Simulation summary

Sc2Ni9Ga in P4/mmm | DFT-r2SCAN | magnetization M 0.2 Bohr magnetons per atom
Cu3V in Pm-3m, at the lattice parameters of VIr3 | DFT-PBEsol | magnetization M 0.8 Bohr magnetons per atom
MnNi3Pt2 in Pmmm, P = 8 GPa | DFT-r2SCAN | magnetization M 1.1 Bohr magnetons per atom
Al6MnPb2 in P-62m | DFT-r2SCAN | magnetization M 0.1 Bohr magnetons per atom
Cs2IrBr5 in P4/mmm | DFT (LDA) | magnetization M 0.0 Bohr magnetons per atom
AlFe3Pt4 in Pmmm | rMGGAC | magnetization M 1.3 Bohr magnetons per atom
RbFeI3 in P63/mmc, spins 90° spiral | DFT-HSE06 | magnetization M 0.0 Bohr magnetons per atom
Cu3MnZn4 in P4/mmm, under biaxial strain of -0.75% in the (100) plane | r2SCAN+SOC | magnetization M 0.4 Bohr magnetons per atom